Cd3BeS4 [P-43m], -0.5% biaxial strain in the (001) plane; BLYP+D3(BJ); lowest zone-center optical phonon frequency (negative if imaginary): 50.45 cm⁻¹; ⟨ε∞⟩: 5.976; orientationally averaged refractive index in the long-wavelength limit: 2.445; extraordinary minus ordinary refractive index: 0.009
Y6C3Se2S [C2/m], at 1.5 GPa; r²SCAN; lowest zone-center optical phonon frequency (negative if imaginary): 125.9 cm⁻¹
In3PtLa [I4mm], -2% biaxial strain in the (001) plane; PET-OMAD-S (machine-learned potential); lowest zone-center optical phonon frequency (negative if imaginary): 46.95 cm⁻¹
BiCaAsO6 [P312], -1% biaxial strain in the (11-20) plane; PBEsol; lowest zone-center optical phonon frequency (negative if imaginary): 100.4 cm⁻¹; ⟨ε∞⟩: 4.382; orientationally averaged refractive index in the long-wavelength limit: 2.093
PbGeSi4 [P3m1]; HSE06; lowest zone-center optical phonon frequency (negative if imaginary): 30.55 cm⁻¹
Cd4Zn2SeS3Te2 [C2], -1.5% biaxial strain in the (001) plane; HSE06; lowest zone-center optical phonon frequency (negative if imaginary): 38.21 cm⁻¹
SrMgSb [I4/mmm]; r²SCAN; lowest zone-center optical phonon frequency (negative if imaginary): 64.88 cm⁻¹
TiSi4C5 [Imm2]; PBEsol; lowest zone-center optical phonon frequency (negative if imaginary): 171.5 cm⁻¹
beta-cristobalite SiO2 [I-42d]; optB88-vdW; lowest zone-center optical phonon frequency (negative if imaginary): 157.7 cm⁻¹
Sn2Si2CGe3 [Pmm2]; HISS; lowest zone-center optical phonon frequency (negative if imaginary): 62.95 cm⁻¹
ZrHf2S4Se2 [Cm]; r2SCAN+D3(BJ); lowest zone-center optical phonon frequency (negative if imaginary): 58.59 cm⁻¹
InSc2Y3N6 [C2/m]; PET-MAD-S 1.6 (machine-learned potential); lowest zone-center optical phonon frequency (negative if imaginary): 107.5 cm⁻¹
PdBaGe3 [I4mm], -3% uniaxial strain along [110], other dimensions held; SevenNet-l3i5 (machine-learned potential); lowest zone-center optical phonon frequency (negative if imaginary): 61.06 cm⁻¹
GaPOS3 [P1], -1.2% uniaxial strain along [001]; PBEsol; lowest zone-center optical phonon frequency (negative if imaginary): 89.47 cm⁻¹; ⟨ε∞⟩: 5.033; orientationally averaged refractive index in the long-wavelength limit: 2.243
LiThNTe [R-3m]; r2SCAN+D4; lowest zone-center optical phonon frequency (negative if imaginary): 68.51 cm⁻¹; ⟨ε∞⟩: 6.872; orientationally averaged refractive index in the long-wavelength limit: 2.622
KHClI [Pm], at 8 GPa; r²SCAN; lowest zone-center optical phonon frequency (negative if imaginary): 57.37 cm⁻¹; ⟨ε∞⟩: 3.529; orientationally averaged refractive index in the long-wavelength limit: 1.879
SnNaP [P6_3mc]; rev-vdW-DF2; lowest zone-center optical phonon frequency (negative if imaginary): 36.83 cm⁻¹
AlNi [Cmcm]; PBEsol; lowest zone-center optical phonon frequency (negative if imaginary): 67.32 cm⁻¹
Th3S3H3IBr2 [Cm]; SevenNet-0+D3(BJ) (machine-learned potential) (remark: doubtful: it relaxed to a cell whose proportions differ from the given one's by over 8%); lowest zone-center optical phonon frequency (negative if imaginary): 46.78 cm⁻¹
TlAgSe2 [R-3m], -1.2% biaxial strain in the (11-20) plane; HSE06 (remark: doubtful: the cells may differ in a second way, such as a distortion that only some of them made, so their differences needn't come from the stated change); lowest zone-center optical phonon frequency (negative if imaginary): 31.94 cm⁻¹
LiCdSBr [P3m1]; PET-OMat-S (machine-learned potential); lowest zone-center optical phonon frequency (negative if imaginary): 44.46 cm⁻¹; κl,avg (300 K): 4.840 W/m·K; lattice thermal conductivity perpendicular to the c axis at 300 K: 5.367 W/m·K; lattice contribution to the c-axis thermal conductivity at 300 K: 3.788 W/m·K; average lattice thermal conductivity of the isotopically pure crystal at 300 K: 4.917 W/m·K
ordered Li2SnSe1.5S0.5Te [P1]; MACE-MPA-0+D3(BJ) (machine-learned potential); lowest zone-center optical phonon frequency (negative if imaginary): 31.87 cm⁻¹
BiAuKRb [Ama2]; SevenNet-0 (machine-learned potential); lowest zone-center optical phonon frequency (negative if imaginary): 18.15 cm⁻¹
ordered In0.8Ga0.2As0.2Sb0.8 [Imm2]; PBEsol; lowest zone-center optical phonon frequency (negative if imaginary): 32.66 cm⁻¹